Calculated properties

Within PBEsol, the point defect Ti_{Ta}^× in Hf2TiTaN (No. 123) (supercell size: 30 atoms, reference: pure elements) is found to have a defect formation enthalpy ΔHf of -0.2 eV.
Within OFR2, the point defect Hf_{Y} (next to 12 Si) in Y2RhSi3 (No. 194) (sublattice concentration 1/8) is found to have a density of electronic states g(E) within roughly 0.4 eV on either side of the Fermi level of 0.299 states/eV per atom.
Within PBEsol, BaYbLuNiO5 (No. 44) (remark: 4f moments left out) is found to have a density of electronic states g(E) within roughly 0.4 eV on either side of the Fermi level of 0.245 states/eV per atom, a spin polarization P close to the Fermi level of -56.11 % and a highest spin magnetic moment among all atomic sites of 0.882 μ_B.
The (0001) facet of Ni2CuSn4 (No. 166) (8.6 Å thick film) was studied in LDA, where its density of electronic states g(E) within roughly 0.2 eV on either side of the Fermi level equals 0.686 states/eV per atom.
Within HSE06, a neutral Ga-on-Sb antisite in GaGe2Sb (I-42d) (32-atom cell) is found to have a density of electronic states g(E) within roughly 0.4 eV on either side of the Fermi level of 0.154 states/eV per atom.
The point defect Ag_{Nb} (5-fold site) in Ba2Nb5O9 (No. 123) (sublattice concentration 1/10) was studied in r2SCAN, where its unit-cell parameter a equals 4.230 angstrom, its cell parameter along the c axis equals 12.20 angstrom, its doped-site bond distance d_avg, averaged over the 5 nearest neighbours equals 2.342 angstrom and its volumetric strain based on volume per atom equals 2.127 %.
A 2D sheet of TlCuSe (No. 129) (1 ML) was studied in MS0, where its valence band maximum below the vacuum level equals 3.2 eV.
Within r2SCAN, the (010) surface of Tl2HgSe2 (Pbam) (22.8 Å film) is found to have a ⟨dNN⟩ of 2.716 angstrom, a film thickness (nucleus to nucleus) of 21.43 angstrom and a minimum nearest-neighbour distance of 2.438 angstrom.
The (100) facet of MgHgZnS3 (No. 44) (7.9 Å thick film) was studied in PBEsol+D3(BJ)+U, where its calculated smallest direct gap equals 1.572 eV.
The (100) surface of CaPtCuGa2 (P4/nmm) (8.5 Å film) was studied in PBEsol, where its vacuum work function equals 4.0 eV.
The point defect Fe_{Cu} (next to 3 Ag and 9 Cu) in Ag3Cu2 (No. 166) (sublattice concentration 1/16) was studied in BEEF-vdW, where its density of electronic states g(E) within roughly 0.4 eV on either side of the Fermi level equals 0.335 states/eV per atom, its spin polarization P close to the Fermi level equals -16.26 %, its net spin magnetisation per cell equals 2.626 μ_B and its highest spin magnetic moment among all atomic sites equals 2.816 μ_B.
BiSbSeTe2 (No. 8) was studied in rev-vdW-DF2, where its average volume per atom equals 32 Å³ per atom.
zirconium tritelluride (No. 11) was studied in HSE06+D3(BJ), where its density of electronic states g(E) within roughly 0.4 eV on either side of the Fermi level equals 0.215 states/eV per atom.
Within SevenNet-0 (machine-learned potential), In7SnAs5Sb (No. 1) (near pair) is found to have a pair binding energy (negative = bound) of -0.018 eV.
The point defect Sn_{V} in aluminum vanadate (No. 12) (sublattice concentration 1/6) was studied in PBEsol, where its calculated max. energy gap near EF equals 1.770 eV and its calculated gap between the highest occupied and lowest unoccupied levels equals 0.132 eV.
HgZn4Se3STe (No. 6) was studied in PBE0 (remark: doubtful: it includes the strain energy of another functional's geometry), where its excess enthalpy over a mechanical mixture of R3m HgZn4Se4Te and R3m HgZn4S4Te equals 5.820 meV/atom.